{"compound": "cubic FeV₂O₄", "system": "Mn-for-vanadium substitution (Mn_V), on 1 of 8 sublattice sites", "method": "DFT-r2SCAN", "near-Fermi-level density of states (DOS, window half-width ≈ 0.4 eV) [states/eV per atom]": 0.460, "spin polarisation of the electronic states near the Fermi level [%]": 100, "total magnetization of the cell [μB]": 2, "maximum spin magnetic moment on a single atom [μB]": 4.056}
{"compound": "Co₃NiAl₄", "space_group": "P4/mmm", "method": "HSE12s", "near-Fermi-level density of states (DOS, window half-width ≈ 0.4 eV) [states/eV per atom]": 0.234, "spin polarisation of the electronic states near the Fermi level [%]": -15.63, "maximum spin magnetic moment on a single atom [μB]": 1.467}